low-density amorphous structure of InGaZnO4 at 4.75 grams per cubic centimetre, O atom (neighbours Ga at 1.85 Å (which has 5 O), Ga at 1.90 Å (5 O), Ga at 1.91 Å (5 O)), defect-free quenched configuration #5 by LAK ΔSCF on r2SCAN geometries (remark: not checked against measurements; a learned potential made the glass) => oxygen 1s core-level binding energy minus its mean value in the film without defects -0.16 eV